Calculated properties

| compound | symmetry | measured | method | formation energy [eV atom⁻¹] |
|---|---|---|---|---|
| Y6WO12 | R-3 | formation enthalpy = -6694 kJ/mol | r²SCAN | -3.63 |